Compound  Symmetry  Theory  Result
PtVO₄  I4₁md  DFT-HSE06  Λ at κ_cum/κL = 0.5 (HSE06 phonon BTE, 300 K) 91.0 nm; relative weight of the four-phonon channel in the scattering of phonons that carry heat, from HSE06-based Boltzmann transport at room temperature 5.0 %
ZnNi₉O₁₀  P1̄  DFT-HSE06  Λ at κ_cum/κL = 0.5 (HSE06 phonon BTE, 300 K) 84.7 nm; 4ph share of heat-carrying phonon scattering at room temperature in HSE06 6 %
MnGa2S4  I-4  DFT-HSE06  Λ at κ_cum/κL = 0.5 (HSE06 phonon BTE, 300 K) 126.0 nm; relative weight of the four-phonon channel in the scattering of phonons that carry heat, from HSE06-based Boltzmann transport at room temperature 9.9 %; bulk-normalised phonon thermal conductivity κph/κph,bulk at grain size d = 50 nm and T = 300 K (HSE06) 32.9 %